{"compound": "Al(CH3)3(a) + RuOF4(a) → Al(CH3)3F(a) + RuOF3(a) on a Ru(0001) surface", "method": "r²SCAN+rVV10//rev-vdW-DF2", "remark": "the same calculation in rev-vdW-DF2 missed its lab check; only an estimate, as no saddle converged; the top lies below the separated reactants or products", "activation barrier with respect to the separately adsorbed reactants [eV]": -0.43}
{"compound": "the reaction C2H5* + O* → CH3CH* + OH* on Mo(111)", "method": "RPBE//rev-vdW-DF2", "activation barrier with respect to the separately adsorbed reactants [eV]": 0.96}